Compound	Space group	System	Method	Remark	Result
loss of PH3 from Pt(CO)3(PH3) to give Pt(CO)3 in the gas phase	-	-	r2SCAN-D4//ωB97X-D3(BJ)	not checked against measurements	bond dissociation energy D_0 0.75 eV
rutile PtO2	P42/mnm, tetragonal	r2SCAN structure	r2SCAN + SOC	it has a gap, or nearly one, in some functional, so may be no metal; the lattice has imaginary phonons at 295 K in one or more functionals	a-axis ρ₀λ figure of merit in the constant-mean-free-path approximation 51.1 ×10⁻¹⁶ Ω m²; (ρ₀λ)_c, constant mean free path 54.4 ×10⁻¹⁶ Ω m²; ρ0λ from the directionally averaged conductivity in the constant-mean-free-path approximation 52.1 ×10⁻¹⁶ Ω m²
non-crystalline HfO2 with 6.7 surface OH groups per square nanometer	-	reaction O-H* + HfCp2Me2 → O-Hf(C5H5)Me2* + CpH (HfCp2Me2 = bis(cyclopentadienyl)dimethylhafnium), 1.19 nm² cell	r2SCAN+rVV10	not checked against measurements; one patch of a glass that a learned potential made	ΔE_rxn (separated reactants → adsorbed products) -1.03 eV; overall energy change of reaction from isolated reactants to isolated products -0.52 eV; E_des of the gaseous product 0.51 eV
WSi2	I4/mmm, tetragonal	Au_Si center, rich limits set by the pure elements or spontaneous vacancies, ignoring other compounds	optB86b-vdW on r2SCAN geometries	not checked against measurements; may not be converged with the cell's size	E_sol(Au), W-rich, μ_Au = E_bulk(Au) 1.92 eV; E_sol(Au), Si-rich, μ_Au = E_bulk(Au) 2.38 eV
underdense amorphous InGaZnO4 of density 4.75 g/cm³	-	O atom (bonded to 1 In and 2 Ga; 3.75 Å from the defect) at interstitial H (charge +1; as a hydroxyl; nearest metals Zn at 2.5 Å, In at 2.6 Å, Zn at 2.6 Å, In at 2.8 Å and In at 3.0 Å)	LAK on r2SCAN geometries	such values missed their lab check; a learned potential made the glass	¹⁷O quadrupole coupling C_Q (eQV_zz/h) 4.02 MHz
gas-phase dissociation Hf(NMe2)(OH) → Hf(NMe2) + OH	-	-	r2SCAN-D4//ωB97X-D3(BJ)	not checked against measurements	bond dissociation energy D_0 5.41 eV
non-crystalline SiO2 carrying 4.1 OH per nm² of surface	-	C atom (in a molecule with no bond to the surface; bonded to 3 H and C; one of 2 alike) of intact adsorbed SiMe3(NEt2), coverage 0.69 per nm²	PBEsol ΔSCF on r2SCAN+rVV10 geometries	not checked against measurements; one small patch, and a learned potential made the glass; the surface is metastable, as it has a lower form; at best metastable, as a reacted form is lower	core-level C 1s binding-energy shift (relative to C bonded to 3 H and C in gaseous SiMe3(NEt2)) 0.42 eV
gas-phase reaction ZnMe(O2CH) → ZnHMe + CO2	-	-	PBE0-D3(BJ)	-	imaginary frequency of the transition state (absolute value) 451 cm-1; breaking C-H bond length in the transition state 1.515 Å; breaking Zn-O bond length in the transition state 2.163 Å; d(Zn-H) of the forming bond in the transition state 1.653 Å
amorphous Si3N4 with 4.3 NH2 and 4.3 NH per nm²	-	inhibitor layer of butyltrihydroxysilane (bound by Si(nBu)(OH)3 + NH2* → SiC4H11O3* + NH3), 1.16 nm² cell	r2SCAN+rVV10	this method missed its lab check on layers' densities and losses; one patch of a glass that a learned potential made; the slab has a lower form	saturation coverage, until sites run out or further molecules gain over 0.5 eV less than the first 3.4 molecules per nm²
RuAl	Pm-3m	in uniaxial strain normal to (100), lateral lattice held	r2SCAN meta-GGA	run without spin, though a magnetic state lies lower at the highest stress	spacing of the Ru-Ru neighbours stretched most by the load at 0% strain in tension 2.981 Å; spacing of the Ru-Ru neighbours stretched most by the load at 1.2% strain in tension 3.017 Å; spacing of the Ru-Ru neighbours stretched most by the load at 3% strain in tension 3.070 Å; spacing of the Ru-Ru neighbours stretched most by the load at 6% strain in tension 3.160 Å; spacing of the Ru-Ru neighbours stretched most by the load at 9% strain in tension 3.249 Å; spacing of the Ru-Ru neighbours stretched most by the load at 12% strain in tension 3.339 Å
Cu	Fm-3m, cubic	freestanding 3.93 nm thick membrane with (100) surface orientation, made, 22 atomic layers	PBEsol on rescaled r2SCAN geometries	not checked against measurements	E − E_bulk per atom at 0 K 0.064 eV per atom; excess energy normalized by the nominal surface area at 0 K 1.77 J m⁻²
CoAl	Pm-3m, cubic	shear displacement by [001] across the (110) plane, under 3% compressive strain along the plane's normal, counting the work against that constant stress	LDA on r2SCAN geometries	not checked against measurements	unstable stacking energy, atoms relaxed only perpendicular to the fault plane 2464 mJ/m²
bixbyite In2O3	Ia-3, cubic	Ru_In center, charge +2, spin 3/2, on the In site with 6 O at a mean 2.18 Å, about S6 symmetry, nucleus: Ru with 6 O at 1.96 to 1.97 Å, part of the defect and with the most spin	HSE06 hybrid DFT	not checked against measurements	quadrupolar coupling constant of ruthenium-101 52.9 MHz; EFG asymmetry parameter η 0.00
initially clean Si(100)-p(2×2) with buckled dimers after adsorption of 8.5 Br atoms per nm²	-	removal of one surface atom as SiBr3(g), 1.18 nm² cell	RPBE//r2SCAN+rVV10	not checked against measurements; a rebuilt layer, which a real surface needn't reach; an upper bound	removal energy of the most easily removed site found, with surface species providing any ligands 0.82 eV
clean TiN(100)	-	reaction Ru(PhEt)(Et-chd) → Ru(PhEt)* + Et-chd* (Ru(PhEt)(Et-chd) = (1-ethyl-1,4-cyclohexadiene)(ethylbenzene)ruthenium) at a full inhibitor layer of butanal (bound by butanal → C4H7O* + ½ H2; 5.6 per nm²), less one molecule per cell,, 1.78 nm² cell, gas at 10 Pa	transition-state theory on rev-vdW-DF2//r2SCAN+rVV10	not checked against measurements; a structure isn't fully relaxed; from a constrained structure, not a true saddle; with estimated vibrations	log10 k_fwd (k_fwd in s⁻¹, adsorbed reactant) at 250 °C -36.2
gas-phase reaction TiCpCl3 → TiCpCl2 + Cl	-	-	PBE0-D3(BJ)	not checked against measurements	molar enthalpy of reaction at 298 K 345.1 kJ mol⁻¹; reaction entropy ΔS at T = 298 K and p = 1 bar 135 J/(mol K)
surface reaction CH3C(C)CH2_ads → CH3C(C)CH_ads + H_ads on single-crystal Ru(10-15)	-	-	rev-vdW-DF2	not checked against measurements	reaction energy with each species adsorbed separately -0.33 eV
parallel bilayer of boron phosphide on MoS2 in AbA Ca stacking	-	sites lettered from the bottom, anions in capitals, strained to a common lattice	DFT-LDA	not checked against measurements	valence-band maximum (VBM) vs. vacuum above the slab -5.294 eV; CB edge position vs. top vacuum level -4.483 eV
surface reaction Mo(C2H5)F2_ads → Mo(C2H5)F_ads + F_ads on single-crystal Mo(110)	-	-	harmonic transition-state theory on optB88-vdW//rev-vdW-DF2	the same calculation in rev-vdW-DF2 missed its lab check on barriers; the saddle has no imaginary mode on a rigid slab	log10 kf(200 °C) in s⁻¹ 8.5; log10 kf(300 °C) in s⁻¹ 9.3; log10 kf(400 °C) in s⁻¹ 9.9; log10 of the reverse rate coefficient in s⁻¹ per surface site at 300 °C, for unit coverages of the reacting species 5.4
PdCu4	P42/m, tetragonal	r2SCAN structure	LAK + Boltzmann transport with a constant relaxation time	the same calculation in r2SCAN missed its lab check on Hall coefficients for a constant mean free path	ordinary Hall effect (OHE) coefficient in a weak a-axis magnetic field at 295 K (negative for electrons) -1.10 ×10⁻¹⁰ m³/C; ordinary weak-field Hall coefficient at 295 K with the field along the c axis (negative for electron-like carriers) 0.261 ×10⁻¹⁰ m³/C; directionally averaged low-field Hall coefficient R0 at T = 295 K -0.644 ×10⁻¹⁰ m³/C
electron-induced dipolar dissociation of gaseous La(SiH3)Cl2 into LaCl2⁺ and SiH3⁻	-	-	r2SCAN-D4//ωB97X-D3(BJ)	not checked against measurements	thermodynamic threshold (T = 0 K) 6.85 eV
3C-SiC	F-43m	Ta on C's site, charge +3, Ta relaxed off the site, like an interstitial beside a vacancy, no free-carrier scattering, 1e20 defects/cm³	PBEsol (partly with r2SCAN force constants) + T-matrix and Boltzmann transport	the same calculation in r2SCAN missed its lab check on dopants that give free carriers; the defect's scattering is probably a little low; may not be converged in the phonon mesh	lattice thermal conductivity (T = 300 K, boundary mean free path Λb = 20 nm) 22.4 W/mK; lattice thermal conductivity (T = 300 K, boundary mean free path Λb = 100 nm) 37.8 W/mK; lattice thermal conductivity (T = 300 K, boundary mean free path Λb = 1000 nm) 50.9 W/mK
perovskite-structured BaSnO3	-	(001) film at -3% biaxial strain, space group I4/mcm, pseudocubic axes a ≤ b	DFT-LDA	not checked against measurements	lattice parameter a 3.963 Å; lattice constant b 3.963 Å; lattice parameter c 4.195 Å; cell volume per formula unit 65.87 Å3; mean interoctahedral B–X–B bond angle 169.7 °
In-Ga-Zn oxide (amorphous, 2:3:1 metal atomic ratio)	-	O atom (neighbours Ga at 1.91 Å (which has 3 O), Zn at 1.99 Å (4 O), In at 2.09 Å (5 O), Zn at 2.10 Å (5 O); 2.51 Å from the defect) at an O vacancy (charge +1; the missing O was bonded to 1 In and 2 Ga; nearest metals Ga at 1.8 Å, Ga at 2.0 Å, In at 2.3 Å, Ga at 3.4 Å and Zn at 3.6 Å)	r2SCAN meta-GGA	a learned potential made the glass; this form is never the stable one in HSE06	s-orbital spin population in the atom's PAW sphere 0.009 electrons; l = 1 projected spin population in the atom's PAW augmentation sphere 0.064 electrons